Computed values

Compound & Space group & System & Method & Remark & Result \\
\hline
Cu2SnTe3 & Imm2 & at 6 GPa & SCAN & - & electronic DOS in a window of about ±0.2 eV centered on the Fermi energy 0.077 states/eV per atom \\
TiRhAl$_{2}$ & P4mm & - & PET-OMat-S (machine-learned potential) & without LO-TO splitting & highest Γ-point phonon frequency 337 1/cm \\
Ba$_{2}$PdAuP$_{2}$ & P-6m2 & P = 4 GPa & MS-PBEl & - & mean atomic volume 23.9 Å³ per atom \\
Mg2AlIn3O8 & R-3m & on the lattice of Mg2AlGa3O8 & r2SCAN & - & ε(0) 7.3 \\
TiMn$_{2}$Ga & Fm-3m & +1.2% biaxial strain parallel to (001) & r2SCAN & doubtful & electronic DOS in a window of about ±0.2 eV centered on the Fermi energy 0.709 states/eV per atom; average v$_{F}$ 4.143 10⁵ m/s; spin polarisation in the vicinity of the Fermi level -28.30 %; largest on-site spin moment 3.305 μB; energy difference ΔE with respect to the unstrained lattice 1.637 meV per atom; direction-averaged in-plane stress σ$_{ip}$ (positive for tension) 1.495 GPa \\
Ti3Pt4 & I4/mmm & -1.6% uniaxial strain along [100] & r2SCAN & - & mean atomic volume 15.9 Å³ per atom \\
Sn$_{3}$Se$_{2}$Te & P2$_{1}$/m & - & r2SCAN & - & ρ$_{calc}$ 6.090 g/cc; unit-cell edge length a 7.500 Å; b-axis length 4.337 Å; conventional-cell β 90.15 °; average of the 6 shortest interatomic distances from the Sn site 3.081 Å \\
Fe2Pt2Al & C2/m & - & optB88-vdW & - & electronic DOS in a window of about ±0.2 eV centered on the Fermi energy 0.734 states/eV per atom; spin polarisation in the vicinity of the Fermi level -44.35 %; largest on-site spin moment 2.540 μB \\
cotunnite HfO2 & Pnma & -3% uniaxial strain along [010] & PET-OMat-S (machine-learned potential) & - & energy difference ΔE with respect to the unstrained lattice 7.441 meV per atom; uniaxial stress (+ tensile, − compressive) -8.086 GPa \\
TaNbCN & P-3m1 & - & PBEsol & - & formation energy -0.69 eV per atom \\
MgCdSSe & P3m1 & P = 2 GPa & r2SCAN & - & unit-cell edge length a 4.140 Å; lattice parameter c 20.16 Å; ρ$_{calc}$ 4.123 g/cc; mean NN distance 2.520 Å; minimum first-shell coordination distance d$_{min}$ of Cd 2.518 Å; longest Cd bond length in the first coordination shell 2.593 Å \\
LiVO$_{2}$ & P6$_{3}$/mmc & same cell size and shape as LiNbO$_{2}$ & PBEsol & - & softest optical mode frequency at q = 0 (negative if unstable) 64.43 1/cm \\